tetragonal barium zirconium oxide (BaZrO3) (space group I4/mcm, #140), Na-on-Ba substitution, 12.5% Na-doped / GGA-PBEsol / cell parameter a 5.894 angstrom / lattice parameter c 8.362 angstrom / mean dopant-site bond length (CN = 12) 2.996 angstrom / per-atom volume change ΔV/V0 -0.335 %
orthorhombic Ru2Ni intermetallic (space group Cmcm, #63) / r2SCAN meta-GGA / cell parameter a 7.912 angstrom / unit-cell parameter b 4.506 angstrom / lattice parameter c 4.211 angstrom
thortveitite-type Sc2Ge2O7 (space group C2/m), Se substituting for O (site 2 of 3), 1 in 21 / HSE06 hybrid DFT / cell parameter a 6.441 angstrom / unit-cell parameter b 8.835 angstrom / lattice parameter c 5.015 angstrom / mean nearest-neighbor distance dNN of the dopant site 2.213 angstrom / per-atom volume change ΔV/V0 2.497 %
rhombohedral titanium bismuth aluminum oxide (TiBiAl2O6) (space group R3, #146) / r2SCAN meta-GGA / cell parameter a 5.189 angstrom / lattice parameter c 13.28 angstrom
tetragonal RuGeSi (space group P4/nmm, #129) / r2SCAN meta-GGA / cell parameter a 4.117 angstrom / lattice parameter c 5.361 angstrom / calculated density 7.375 g/cm³ / average nearest-neighbour interatomic distance 2.419 angstrom / shortest nearest-neighbor distance 2.392 angstrom
Heusler ZrNi2Ga / r2SCAN meta-GGA / cell parameter a 6.063 angstrom / calculated density 8.294 g/cm³ / average nearest-neighbour interatomic distance 2.625 angstrom / average bond length from Zr to its 8 closest atoms 2.625 angstrom; vs measured: a = 6.098 Å (L2_1 Heusler, polycrystal, 300 K, powder XRD Rietveld)
orthorhombic YHfCu10 intermetallic (space group Pmmm, #47) / r2SCAN meta-GGA / cell parameter a 4.038 angstrom / unit-cell parameter b 4.906 angstrom / lattice parameter c 8.488 angstrom
β-MoB2 (space group R-3m), Na substituting for Mo, 1 in 8 / r2SCAN meta-GGA / cell parameter a 3.015 angstrom / lattice parameter c 21.09 angstrom / mean dopant-site bond length (CN = 10) 2.387 angstrom / per-atom volume change ΔV/V0 1.151 %
tetragonal Ta2Al intermetallic (space group I41/amd, #141) / r2SCAN meta-GGA / cell parameter a 3.972 angstrom / lattice parameter c 26.04 angstrom / calculated density 12.58 g/cm³ / average nearest-neighbour interatomic distance 2.809 angstrom / shortest nearest-neighbor distance 2.809 angstrom; vs measured: Ta2Al (P42/mnm): density = 12.774 g/cm³ (X-ray)
tetragonal AuAg8 intermetallic (space group I4/mmm, #139) / r2SCAN meta-GGA / cell parameter a 8.695 angstrom / lattice parameter c 4.119 angstrom / calculated density 11.30 g/cm³ / average nearest-neighbour interatomic distance 2.895 angstrom / shortest nearest-neighbor distance 2.892 angstrom
tetragonal ordered LaSe0.5S0.5 (space group P4/mmm, #123) / r2SCAN meta-GGA / cell parameter a 4.245 angstrom / lattice parameter c 6.004 angstrom
rhombohedral chromium tantalum niobium carbide (Cr2TaNbC4) (space group R-3m, #166), Zr-on-Nb substitution, substitution level 1/4 / GGA-PBEsol / cell parameter a 3.080 angstrom / lattice parameter c 28.71 angstrom / mean dopant-site bond length (CN = 6) 2.248 angstrom / per-atom volume change ΔV/V0 0.870 %